Computed values

r2SCAN+rVV10 gives R-3 BaSnF₆(11-20) with a Fm-3m TiN(100) overlayer (remark: this method failed a lab check: work of separation) a W_sep of 1.20 J/m².
r2SCAN+rVV10 gives P6₃/mmc InSe(0001) with a Cmcm NiB(010) overlayer (remark: this method failed a lab check: work of separation) a W_sep of 0.388 J/m².
r2SCAN+rVV10 predicts that I23 Bi₁₂GeO₂₀(100) with a Fm-3m LiF(100) overlayer, lattice match 2 has a W_sep of 0.412 J/m², a minimum atom–atom distance between film and substrate of 1.92 Å and an interface dipole barrier of -0.168 eV.
r2SCAN+rVV10 gives F-43m CdS(110) on P4mm BaTiO3(100) a W_sep of 0.797 J/m², a minimum atom–atom distance between film and substrate of 2.38 Å and an interface dipole barrier of 0.811 eV.
r2SCAN+rVV10 predicts that R-3m LaSb₅O₁₂(10-14) with a Pm-3m BaZrO₃(110) overlayer has a W_sep of 1.45 J/m², a minimum atom–atom distance between film and substrate of 1.89 Å and an interface dipole barrier of -0.769 eV.
r2SCAN+rVV10 gives Pa-3 MgSe2(110) on P63/mmc MoTe2(0001) a W_sep of 0.311 J/m², a minimum atom–atom distance between film and substrate of 2.89 Å and an interface dipole barrier of 0.344 eV.
r2SCAN+rVV10 predicts that Fm-3m LiI(110) on F-43m ScNiBi(110), fit 2 has a W_sep of 1.10 J/m², a minimum atom–atom distance between film and substrate of 2.67 Å and an interface dipole barrier of -0.892 eV.
r2SCAN+rVV10 predicts that P4₁2₁2 SiO₂(101) with a P6₃mc AlN(11-20) overlayer, lattice match 2 has a W_sep of 1.71 J/m², a minimum atom–atom distance between film and substrate of 1.72 Å and an interface dipole barrier of 0.486 eV.
r2SCAN+rVV10 gives I4₁/amd TiO₂(112) with a F-43m AlP(100) overlayer a W_sep of 2.09 J/m², a minimum atom–atom distance between film and substrate of 1.80 Å and an interface dipole barrier of 1.02 eV.
r2SCAN+rVV10 gives P6₃mc MoN(11-20) with a Fm-3m Pt(111) overlayer, lattice match 2 a W_sep of 3.87 J/m², a minimum atom–atom distance between film and substrate of 2.09 Å and an interfacial contact potential of 1.67 eV.
r2SCAN+rVV10 gives Pm-3m SrTiO₃(100) with a Pnma CaTiO₃(010) overlayer a W_sep of 2.86 J/m², a minimum atom–atom distance between film and substrate of 1.92 Å and an interface dipole barrier of -2.15 eV.
r2SCAN+rVV10 predicts that P6₃mc ZnO(10-10) with a Pca2₁ HfO₂(100) overlayer has a W_sep of 1.85 J/m², a minimum atom–atom distance between film and substrate of 1.96 Å and an interface dipole barrier of 0.555 eV.
r2SCAN+rVV10 predicts that F-43m CdSe(110) on F-43m GaSb(110) has a W_sep of 1.11 J/m², a minimum atom–atom distance between film and substrate of 2.49 Å and an interface dipole barrier of 0.188 eV.
r2SCAN+rVV10 predicts that Pnnm PtO₂(110) with a P-6m2 WC(10-10) overlayer (remark: this method failed a lab check: work of separation) has a W_sep of 2.37 J/m².
r2SCAN+rVV10 gives P4/mmm TlAlF₄(001) with a Fm-3m NaF(100) overlayer a W_sep of 0.154 J/m², a minimum atom–atom distance between film and substrate of 3.20 Å and an interface dipole barrier of -0.225 eV.
r2SCAN+rVV10 gives F-43m GaN(100) with a Fm-3m TiN(100) overlayer (remark: this method failed a lab check: work of separation) a W_sep of 3.23 J/m².
r2SCAN+rVV10 gives Fm-3m Pb(110) on R3m GeTe(11-20) (remark: this method failed a lab check: work of separation) a W_sep of 0.622 J/m².
r2SCAN+rVV10 predicts that P-3m1 MgI₂(01-11) with a Cmce Ga(001) overlayer (remark: this method failed a lab check: work of separation) has a W_sep of 0.283 J/m².
r2SCAN+rVV10 gives P6₃/mmc AlTi₄N₃(0001) with a P-6m2 WC(10-11) overlayer a W_sep of 5.04 J/m², a minimum atom–atom distance between film and substrate of 2.31 Å and an interfacial contact potential of -0.685 eV.
r2SCAN+rVV10 predicts that Fm-3m MgO(100) with an Im-3m Ta(100) overlayer (remark: this method failed a lab check: work of separation) has a W_sep of 0.907 J/m².
r2SCAN+rVV10 gives I-42d CdGeAs₂(101) with a Fm-3m LiI(110) overlayer a W_sep of 0.366 J/m², a minimum atom–atom distance between film and substrate of 2.71 Å and an interface dipole barrier of 0.00602 eV.
r2SCAN+rVV10 gives F-43m BN(100) with a F-43m ZnS(110) overlayer, lattice match 2 a W_sep of 1.19 J/m², a minimum atom–atom distance between film and substrate of 1.81 Å and an interface dipole barrier of 0.763 eV.
r2SCAN+rVV10 gives P-3m1 Hf₂N₂S(0001) with a Fm-3m SrO(100) overlayer, lattice match 2 a W_sep of 1.04 J/m², a minimum atom–atom distance between film and substrate of 1.99 Å and an interface dipole barrier of -3.43 eV.
r2SCAN+rVV10 predicts that Fm-3m TaN(100) with a Fm-3m Cu(111) overlayer has a W_sep of 2.21 J/m², a minimum atom–atom distance between film and substrate of 2.58 Å and an interfacial contact potential of 1.69 eV.
r2SCAN+rVV10 gives P63/mmc Hf(10-10) on P63mc GaN(10-10) (remark: this method failed a lab check: work of separation) a W_sep of 4.22 J/m².
r2SCAN+rVV10 gives Fm-3m CaF2(110) on F-43m CuBr(110) a W_sep of 0.362 J/m², a minimum atom–atom distance between film and substrate of 2.08 Å and an interface dipole barrier of -1.75 eV.
r2SCAN+rVV10 gives C2/c Cu6Sn5(001) on P63/mmc Er(10-10) a W_sep of 2.82 J/m², a minimum atom–atom distance between film and substrate of 2.61 Å and an interfacial contact potential of 0.863 eV.
r2SCAN+rVV10 gives Pbca HfO2(010) on R-3 ZnPdF6(01-12) a W_sep of 1.54 J/m², a minimum atom–atom distance between film and substrate of 1.93 Å and an interface dipole barrier of -1.17 eV.
r2SCAN+rVV10 predicts that P4₂/nmc HfO₂(101) with a Fm-3m SrO(100) overlayer, lattice match 4 has a W_sep of 0.938 J/m², a minimum atom–atom distance between film and substrate of 1.93 Å and an interface dipole barrier of -1.43 eV.
r2SCAN+rVV10 predicts that P6₃/mmc Pr(0001) with a R-3m PtCoO₂(0001) overlayer has a W_sep of 5.50 J/m², a minimum atom–atom distance between film and substrate of 2.57 Å and an interfacial contact potential of 1.90 eV.
r2SCAN+rVV10 predicts that F-43m BeTe(110) with a P-3m1 MgCl₂(0001) overlayer has a W_sep of 0.145 J/m², a minimum atom–atom distance between film and substrate of 3.62 Å and an interface dipole barrier of -0.0108 eV.
r2SCAN+rVV10 predicts that P4/nmm LaCuOS(101) with a Fm-3m Co₂MnSi(211) overlayer (remark: this method failed a lab check: work of separation) has a W_sep of 1.95 J/m².